At the r2SCAN level, NbZn2Si (P4/mmm, No. 123) shows a resistivity times mean free path, ρλ (in the basal plane) of 7.553 10⁻¹⁶ Ω m² and a resistivity times mean free path, ρλ (along c) of 12.16 10⁻¹⁶ Ω m².
According to PBEsol, MgNi2AuN (P4/mmm, No. 123) has a resistivity times mean free path, ρλ (in the basal plane) of 11.83 10⁻¹⁶ Ω m², a resistivity times mean free path, ρλ (along c) of 10.97 10⁻¹⁶ Ω m², a Poisson's ratio (Hill average) of 0.346, a longitudinal speed of sound in a polycrystal of 5.019 km/s, a transverse speed of sound in a polycrystal of 2.435 km/s and an elastic Debye temperature of 357.1 K.
At the r2SCAN level, IrRu (I41/amd, No. 141) shows a resistivity times mean free path, ρλ (in the basal plane) of 3.940 10⁻¹⁶ Ω m² and a resistivity times mean free path, ρλ (along c) of 4.325 10⁻¹⁶ Ω m².
According to PBEsol, Ta3Ru (P4/mmm, No. 123) has a resistivity times mean free path, ρλ (in the basal plane) of 10.63 10⁻¹⁶ Ω m² and a resistivity times mean free path, ρλ (along c) of 17.57 10⁻¹⁶ Ω m².
According to r2SCAN, Y2NS (R3m) has a resistivity times mean free path, ρλ (in the basal plane) of 14.37 10⁻¹⁶ Ω m² and a resistivity times mean free path, ρλ (along c) of 50.21 10⁻¹⁶ Ω m².
According to rVV10, bcc Na (-2.25% biaxial strain in the (111) plane, other dimensions held) has a resistivity times mean free path, ρλ (in the basal plane) of 13.11 10⁻¹⁶ Ω m², a resistivity times mean free path, ρλ (along c) of 13.13 10⁻¹⁶ Ω m², an energy relative to the unstrained cell of 3.728 meV/atom and a mean in-plane stress, positive in tension of -0.479 GPa.
According to r2SCAN, Ti2Ni (I4/mmm, No. 139) has a resistivity times mean free path, ρλ (in the basal plane) of 9.327 10⁻¹⁶ Ω m² and a resistivity times mean free path, ρλ (along c) of 12.40 10⁻¹⁶ Ω m².
According to r2SCAN, ZrTiNSe (R3m) (on the lattice of ZrTiCSe) has a resistivity times mean free path, ρλ (in the basal plane) of 12.37 10⁻¹⁶ Ω m² and a resistivity times mean free path, ρλ (along c) of 13.21 10⁻¹⁶ Ω m².
At the r2SCAN level, MoSi2-type Ti2Zn (I4/mmm, No. 139) shows a resistivity times mean free path, ρλ (in the basal plane) of 10.02 10⁻¹⁶ Ω m² and a resistivity times mean free path, ρλ (along c) of 13.85 10⁻¹⁶ Ω m².
According to r2SCAN, Pd2CuIn (I4/mmm, No. 139) has a resistivity times mean free path, ρλ (in the basal plane) of 14.18 10⁻¹⁶ Ω m² and a resistivity times mean free path, ρλ (along c) of 7.749 10⁻¹⁶ Ω m².
At the PBEsol level, cubic ZrN (-1.5% biaxial strain in the (111) plane) shows a resistivity times mean free path, ρλ (in the basal plane) of 6.768 10⁻¹⁶ Ω m², a resistivity times mean free path, ρλ (along c) of 6.741 10⁻¹⁶ Ω m², an energy relative to the unstrained cell of 6.872 meV/atom and a mean in-plane stress, positive in tension of -6.683 GPa.
At the r2SCAN level, ScRh2Pt (P4/mmm, No. 123) shows a resistivity times mean free path, ρλ (in the basal plane) of 7.512 10⁻¹⁶ Ω m² and a resistivity times mean free path, ρλ (along c) of 7.201 10⁻¹⁶ Ω m².